ordered Ga0.5Al0.5P (space group P3m1), neutral phosphorus on the gallium site, cell size N_atoms = 36
functional: DFT (PBEsol)
mean outward shift of the defect site's first shell of neighbours: 0.026 Å
largest shift of a host atom: 0.032 Å

SnGeSi6O16 (space group C2), neutral O vacancy (site 3 of 8), 24-atom cell
functional: r2SCAN meta-GGA
mean outward shift of the defect site's first shell of neighbours: -0.275 Å
largest shift of a host atom: 0.919 Å

Al3LuO6 (space group R3), neutral aluminum vacancy (site 2 of 3), cell size N_atoms = 40
functional: r2SCAN meta-GGA
mean outward shift of the defect site's first shell of neighbours: 0.201 Å
largest shift of a host atom: 0.305 Å

ordered Sc0.4In0.4Ga0.2N (space group R3m), neutral indium vacancy (site 2 of 2), cell size N_atoms = 30
functional: DFT (PBEsol)
mean outward shift of the defect site's first shell of neighbours: 0.132 Å
largest shift of a host atom: 0.162 Å

zeta′-Au5Sn, neutral gold vacancy (next to 9 Au and 3 Sn), cell size N_atoms = 24
functional: DFT (PBE)
mean outward shift of the defect site's first shell of neighbours: -0.060 Å
largest shift of a host atom: 0.105 Å

ordered W0.75Mo0.25S2 (space group Pmm2), neutral sulfur on the tungsten site (site 1 of 3), cell size N_atoms = 24
functional: rev-vdW-DF2
mean outward shift of the defect site's first shell of neighbours: 0.025 Å
largest shift of a host atom: 0.068 Å

wurtzite AlN, neutral aluminum vacancy, 36-atom supercell at -1.5% (0001) epitaxial strain
functional: DFT (PBE)
mean outward shift of the defect site's first shell of neighbours: 0.178 Å
largest shift of a host atom: 0.237 Å

chalcopyrite ZnGeP2 (space group I-42d), neutral P vacancy, 32-atom cell
functional: DFT (PBE)
mean outward shift of the defect site's first shell of neighbours: 0.056 Å
largest shift of a host atom: 0.410 Å